First-principles data

1. orthorhombic AlCdAgTe₃ [C222₁]: r2SCAN+rVV10 shear modulus 16 GPa, Young's modulus 42 GPa